Within GGA-PBEsol, ZnGaAlS4 in I-4 (-1.2% biaxial strain in the (001) plane) is found to have a ΔE vs. the undeformed cell of 1.417 meV atom⁻¹ and a mean in-plane normal stress in the tension-positive convention of -0.846 GPa.

Within r2SCAN+SOC, silicon arsenide (SiAs) in Pnnm (under 8 GPa) is found to have an average volume per atom of 18 A^3/atom.

Within r²SCAN, TaNb11 intermetallic in Immm ((010)-plane biaxial strain: +1%) is found to have an electronic density of states near the Fermi level (within about 0.4 eV) of 1.391 states/eV per atom, a ΔE vs. the undeformed cell of 1.426 meV atom⁻¹ and a mean in-plane normal stress in the tension-positive convention of 1.400 GPa.

Within PET-OMat-S (machine-learned potential), TiCo2Si6 in P-3m1 (-2% biaxial strain in the (11-20) plane) is found to have an average volume per atom of 14 A^3/atom.